{"formula": "SrZrO3 (perovskite, 8 f.u. cell, 1 Nb in place of Zr, 1 N in place of O)", "case": "most favorable arrangement found, cell and ions relaxed, space group P1, referred to pseudo-cubic axes a ≤ b ≤ c", "xc": "PBEsol on r2SCAN+rVV10 geometries", "remark": "not checked against measurements", "mean Born effective charge of N along a [e]": -1.93, "mean Born effective charge of N along b [e]": -1.93, "mean Born effective charge of N along c [e]": -5.55}